Calculated properties

1. ordered In0.75Al0.25As (P-43m), Zn_i, ordered phase of the alloy: DD-RSH-CAM (remark: a further charge may be stable; a lower state may be missing; this method missed its lab check) maximum stable charge state, q_max 2 e, minimum stable charge q_min 0.00 e
2. substitutional Ge at the Si site 1.6 Å below the Ni/Si-terminated NiSi(010) surface, axes chosen so that b < a < c: rev-vdW-DF2 Ge height above the topmost atoms of the clean surface -1.60 angstrom, Ge offset from the lattice site 0.06 angstrom, distance between Ge and the closest Ni atom 2.31 angstrom, distance between Ge and the closest Si atom 2.67 angstrom, Bader effective charge of Ge 0.26 e, maximum host-atom displacement 0.11 angstrom
3. CH3CH2CHC adsorbate on a Sc/Si-terminated ScSi(010) slab (bulk axes c < a < b): rev-vdW-DF2 (remark: the program warned about an electronic state) shortest C-Si distance (adsorbate C, surface Si) 1.88 angstrom, shortest C-Sc distance (adsorbate C, surface Sc) 2.36 angstrom, shortest H-Sc distance (adsorbate H, surface Sc) 2.23 angstrom, maximum C–C bond distance in the adsorbate 1.53 angstrom
4. gas-phase reaction TiEt4 + H2O → TiEt3(OH) + C2H6: ωB97M(2)//PBE0-D3(BJ) (remark: not checked against measurements; the barrier from the reactants' complex may be much higher) one-step barrier height in enthalpy at 298 K with respect to the free reactants 4.7 kJ mol⁻¹
5. bare Ru(0001), reaction [C6H5N]H* + Ru(EtCp)(NC4H4) → [C6H5N]Ru(NC4H4)* + EtCpH (Ru(EtCp)(NC4H4) = (ethylcyclopentadienyl)(pyrrolyl)ruthenium) at a full inhibitor layer of aniline (bound by aniline → C6H6N* + ½ H2; 1.9 per nm²), 1.57 nm² cell: optB88-vdW//r2SCAN+rVV10 (remark: not checked against measurements; a higher saddle may lie on the way; other bonds change too) ETS relative to the separated reactants 0.18 eV, Ea from the adsorbed state 1.91 eV
6. β-Si3N4(0001) (NH2: 6.0 nm⁻², NH: 6.0 nm⁻²), etch step (*N)2(*NH)GeF + HF(g) → (*N)2GeF2···*NH2 (HF adding across the Ge-N back bond (to *NH); Ge in place of the reacting Si atom), 1.50 nm² slab model: r2SCAN+rVV10 (remark: so low a frequency is only rough) ν_imag(TS) (lower bound) 166 cm⁻¹
7. reaction 1/2 [IrCl3]2(g) + 3/2 H2(g) → Ir(s) + 3 HCl(g): optB88-vdW//rev-vdW-DF2 (remark: this method missed its lab check, putting depositions too far uphill) ΔEel for the reaction -1.69 eV, free energy change of the reaction at 200 °C, 1 bar of each gas -2.38 eV, free energy change of the reaction at 300 °C, 1 bar of each gas -2.52 eV, free energy change of the reaction at 400 °C, 1 bar of each gas -2.66 eV
8. defect complex of Ge_In and H near the interface of amorphous HfO2 on amorphous In3GaZn2O8, 3.3 Å deep in a-In3GaZn2O8, measured from interface 1: r²SCAN (remark: one site in one model; not checked against measurements) energy gain on capture of a free H atom (positive if bound) without change of the charge state +1 1.85 eV
9. pseudomorphic Pt on Pd(111), 2 monolayers: r2SCAN+rVV10 (remark: the program warned about an electronic state; the slab's magnetism may be an artefact) work function 5.85 eV, minimum interatomic distance between the first monolayer and substrate Pd 2.76 angstrom, Bader charge per atom in the first layer -0.01 e, size of the outermost atomic layer's Hirshfeld spin moment, per atom 0.20 Bohr magnetons, εd − EF (top layer) -2.37 eV
10. layered h-Al0.75Sc0.25N (constrained flat) with 18.8 cat.% Be and charge-compensating nitrogen vacancies (6.25% of N sites), 0 GPa, Al27Sc12Be9N45 quasirandom supercell, single configuration: r²SCAN (remark: not checked against measurements) energy relative to the wurtzite phase 87.5 meV per formula unit
11. gaseous GaCl3(NCMe), name: (acetonitrile)trichlorogallium: ωB97M-V without VV10//ωB97X-D3(BJ) electric dipole moment 9.53 D
12. zirconium at the coincidence interface joining Cu(111) to bcc Ta(110), 1 solute per 0.78 nm², 14:10 surface unit cell match, twist angle 10.2°, Ta strain 3.1% and -2.7%: GGA-PBEsol (remark: not checked against measurements; an idealized interface, with no sites tried inside the Ta) minimum segregation energy over all sites, relative to a substitutional site in bulk Cu (negative if bound) -0.43 eV
13. InGaZnO4 in the amorphous state, In atom (neighbours O at 2.09, 2.14 and 2.17 Å; H at 2.25 Å; nearest metal Zn at 2.79 Å; 1.63 Å from the defect) with the most spin in its sphere at an O vacancy holding one H (charge 0; as H on metal; the missing O was bonded to 1 In and 3 Zn; nearest metals In at 1.6 Å, Zn at 2.2 Å, Zn at 2.3 Å, Zn at 3.0 Å and In at 3.2 Å): HSE06 on r2SCAN geometries (remark: not checked against measurements; a learned potential made the glass; it may ionize in a larger cell; this method's Ga and In couplings were 30 to 70% too small in two measured radicals; the isotropic part lacks core polarization; this form is never the stable one in HSE06) isotropic hyperfine parameter a for In-115 4524 MHz, smallest-magnitude principal value of the ¹¹⁵In hyperfine tensor 4450 MHz, principal value of A(¹¹⁵In) with the second-largest magnitude 4454 MHz, principal hyperfine parameter Aii of ¹¹⁵In (largest in magnitude) 4669 MHz
14. CoSi2 (Fm-3m), C1 fluorite lattice, fully relaxed shear along [100] on the (001) plane: r²SCAN (remark: this method missed its lab check; in r2SCAN an instability sets in before the peak) theoretical shear strength at the first true-stress peak 14.2 GPa, ideal-strength-to-shear-modulus ratio 0.137
15. thermal ALD of CoSi on Co/Si-terminated CoSi(100) from Co(iPr-dad)2, then Si2Cl6, then H2, doses: 10 Pa for 2 s then 100 Pa for 10 s then 100 Pa for 10 s, with 5 s purges, iPr-dad: 1,4-diisopropyl-1,4-diazabutadiene: a mean-field microkinetic model on r2SCAN+rVV10//rev-vdW-DF2 (worse than guessing on published processes) (remark: this model missed its lab check; growth from the precursor alone may be false; the model has no sink for the precursor's carbon, so any that stays limits growth; some by-products' volatility is assumed; the slab's lower magnetic state isn't used; no growth of CoSi, with solid Si3N4 favoured; that may be false, as this functional puts deposition too far uphill; the amount may depend on the film's assumed reach; not yet steady) net Co GPC at 100 °C 0.00 atoms/nm², net Si GPC at 100 °C 0.021 atoms/nm²
16. GaAs (F-43m), interstitial H at the core of the 90° Shockley partial dislocation with As core atoms, Burgers vector 1/6⟨112⟩, line along ⟨110⟩, glide plane (111), core structure: glide set, with the double-period reconstruction, one defect per 16.0 Å of line: HSE06 on r2SCAN geometries (remark: the same calculation in r2SCAN missed its lab check in Si; includes the potential of a charged line, which depends on the cell) segregation energy to the dislocation with EF at VBM + 0.25 eV, sign chosen so that positive means attraction 0.40 eV, segregation energy to the dislocation with EF at VBM + 1.11 eV, sign chosen so that positive means attraction 2.02 eV
17. a parallel bilayer of H-MoTe2 sliding from AbA BcB to AbA CaC stacking, under a vertical pressure of 0.5 GPa, sites lettered from the bottom, anions in capitals: rev-vdW-DF2 (remark: the same calculation in r2SCAN+rVV10 missed its lab check; sensitive to the choice of valence shells) shear domain-wall width w from the Frenkel-Kontorova (FK) model 2.95 nm
18. phosphosilicate glass (PSG) with P:Si = 1:8 (Si32P4O74 model), reaction Si-O + HBr → Si-Br + H-O of one molecule with one Si-O bond, at one 1.63 Å bond picked for a low product, with the attacked Si bonded to 4 O, and the leaving O to 2 Si at an angle of 137° to the bond, with the molecule beside it, before it reacts: r2SCAN+rVV10 (remark: the glass is a bond-switching model) atoms-in-molecules (AIM) charge on the Si undergoing attack 3.26 e, net atomic charge of the leaving O from Bader analysis -1.63 e, Bader charge of the molecule-derived Br -0.12 e, net Bader charge on the transferring H 0.15 e
19. Hf-doped InGaZnO4 (R3m, 6.25% of In sites, 7.7×10²⁰ cm⁻³), crystal with Ga and Zn in separate layers, periodic array of neutral dopants, at the undoped r2SCAN lattice, site symmetry 3m: r²SCAN (remark: not checked against measurements; another form is close in energy, and other methods may prefer it) eigenstrain along the c axis 0.121 %, lattice strain perpendicular to the c axis upon cell relaxation 0.079 %, relative change in lattice parameter per unit dopant concentration 1.21 Å³, computed lattice-strain contribution to the doping-induced band gap change -0.011 eV
20. isolated Be⁰–Zr⁰ atom pair, lowest electronic state found, relative to the separated-atom limit: scalar-relativistic r2SCAN (remark: not checked against measurements; r2SCAN's free Zr atom has a configuration that isn't the lowest in CCSD(T)) pair potential V(r) at r = 1.3 Å 9.003 eV, pair potential V(r) at r = 1.4 Å 6.082 eV, pair potential V(r) at r = 1.5 Å 4.159 eV, pair potential V(r) at r = 1.6 Å 2.791 eV, pair potential V(r) at r = 1.8 Å 0.877 eV, pair potential V(r) at r = 2 Å -0.356 eV
21. clean tungsten (110) surface, reaction MoF6 → MoF5* + F* at a full inhibitor layer of pyridine (bound by pyridine → C5H4N* + ½ H2; 4.7 per nm²), 1.48 nm² slab cell, gas phase at 10 Pa: transition-state theory on rev-vdW-DF2//r2SCAN+rVV10 (remark: not checked against measurements; each molecule is taken to wait as the bound ion; from a constrained structure, not a true saddle; other bonds change too; the inhibitors move aside, over an unknown barrier; the top may be a constrained point on the way into the layer; with estimated vibrations) log10 of the backward rate constant (s⁻¹) at 400 °C 9.8
22. Y-doped monoclinic HfO2 (P21/c) with Y on 6.25% of cation sites and charge-compensating vacancies on 1.56% of O sites, Hf30Y2O63 SQS supercell, one configuration, matched to the polar phase's (001) plane at -1% biaxial strain, own lowest-energy orientation: DFT-LDA (remark: not checked against measurements) pseudocubic short-axis length 4.943 angstrom, intermediate pseudo-cubic cell parameter 5.142 angstrom, maximum pseudocubic lattice parameter 5.271 angstrom
23. aqueous equilibrium [Zr(OH)4(H2O)2] + H2NSO3⁻ + H⁺ ⇌ [Zr(H2NSO3)(OH)3(H2O)3], ligand, in any protonation state: sulfamate: ωB97M-V/SMD//B3LYP-D4 with 12 explicit outer waters (remark: not checked against measurements, and ωB97M-V/SMD's mean absolute error on binding constants is 1.8 log units) log Keq at 25 °C 6.4, standard reaction Gibbs energy at 25 °C -36.5 kJ mol⁻¹
24. tricarbonyl(2,3-dimethylbutadiene)ruthenium adsorbed on hydroxylated anatase TiO2(001), with 4.7 terminal OH per nm², associative (non-dissociative) adsorption at 0.78 nm⁻²: r2SCAN+rVV10 (remark: the real surface's reconstruction is left out) Bader net charge on the adsorbed molecule or its fragments 0.01 e, vacuum level shift upon adsorption -0.10 eV